## Cu3Ta2O8 (space group P-1)
HSE results
remark: not the ground state
V/N: 11.7 Å^3/atom

## BaMg2Ti2O7 (space group Cmm2)
rigid-ion Morse (force field) results
V/N: 11.9 Å^3/atom